Task: estimate the r2SCAN meta-GGA result for the CsCl-type RuAl Σ3 (111)[1-10] symmetric tilt boundary with Ta replacing Ru (areal solute density 3.24 atoms/nm²).
Answer: shortest Ta–Ru interatomic distance 2.38 Å, shortest Ta–Al interatomic distance 2.70 Å, q_Bader(Ta solute) 0.72 e and GB expansion along the plane normal, referenced to the clean GB 0.14 Å